Compound	Method	E_v(AlAs) - E_v(AgI) [eV]	E_c(AlAs) - E_c(AgI) [eV]
F-43m AlAs(110) on F-43m AgI(110)	r2SCAN+rVV10 with HSE06 band edges	0.04	-0.26